crystal & case & functional & remark & result \\
\hline
interstitial hydrogen in amorphous indium–gallium–tin–zinc oxide, In:Ga:Sn:Zn = 2:1:1:2 & model 6 (145 atoms/cell) & DD-PBE0 + transition-state theory with r2SCAN prefactors & a learned potential made the glass; the activation energy is too high, to judge by measurements on In-Ga-Zn oxides & activation energy of the defect's diffusivity (charge +1, 100 to 400 °C) 1.67 eV; log10 of the diffusivity's Arrhenius prefactor in cm²/s (charge +1, 100 to 400 °C) 0.1 \\
interstitial hydrogen in amorphous tin zinc oxide (Sn:Zn = 1:1) & model 4 (155 atoms/cell) & r2SCAN + transition-state theory & a learned potential made the glass; the activation energy is too high, to judge by measurements on In-Ga-Zn oxides & activation energy of the defect's diffusivity (charge +1, 100 to 400 °C) 1.08 eV; log10 of the diffusivity's Arrhenius prefactor in cm²/s (charge +1, 100 to 400 °C) -2.2 \\
interstitial hydrogen in amorphous indium tin oxide (In:Sn = 9:1) & average over samples & HSE06 (relaxed in HSE06) + transition-state theory with r2SCAN prefactors & a learned potential made the glass; the activation energy is too high, to judge by measurements on In-Ga-Zn oxides & activation energy of the defect's diffusivity (charge +1, 100 to 400 °C) 1.17 eV \\
interstitial hydrogen in amorphous indium hafnium oxide (In:Hf = 5:1) & model 2 (155 atoms/cell) & r2SCAN + transition-state theory & a learned potential made the glass; the activation energy is too high, to judge by measurements on In-Ga-Zn oxides & activation energy of the defect's diffusivity (charge +1, 100 to 400 °C) 1.08 eV; log10 of the diffusivity's Arrhenius prefactor in cm²/s (charge +1, 100 to 400 °C) -1.7 \\
interstitial hydrogen in low-density amorphous InGaZnO$_{4}$ (5.24 g/cm³) & model 8 (168 atoms/cell) & HSE06 + transition-state theory with r2SCAN prefactors & a learned potential made the glass; the activation energy is too high, to judge by measurements & activation energy of the defect's diffusivity (charge +1, 100 to 400 °C) 1.24 eV; log10 of the diffusivity's Arrhenius prefactor in cm²/s (charge +1, 100 to 400 °C) -2.6 \\
interstitial hydrogen in amorphous gallium zinc oxide (Ga:Zn = 1:1) & model 7 (162 atoms/cell) & HSE06 + transition-state theory with r2SCAN prefactors & a learned potential made the glass; the activation energy is too high, to judge by measurements & activation energy of the defect's diffusivity (charge +1, 100 to 400 °C) 1.13 eV; log10 of the diffusivity's Arrhenius prefactor in cm²/s (charge +1, 100 to 400 °C) -2.1 \\
interstitial H in amorphous In2O3 (in cells of 150 atoms) & 150-atom sample no. 2 & HSE06 (relaxed in HSE06) + transition-state theory with r2SCAN prefactors & a learned potential made the glass; the activation energy is too high, to judge by measurements on In-Ga-Zn oxides & activation energy of the defect's diffusivity (charge +1, 100 to 400 °C) 1.41 eV; log10 of the diffusivity's Arrhenius prefactor in cm²/s (charge +1, 100 to 400 °C) -1.5 \\
H interstitial defect in amorphous Ga$_{2}$O$_{3}$ & model 8 (180 atoms/cell) & DD-PBE0 + transition-state theory with r2SCAN prefactors & a learned potential made the glass; the activation energy is too high, to judge by measurements & activation energy of the defect's diffusivity (charge +1, 100 to 400 °C) 1.14 eV \\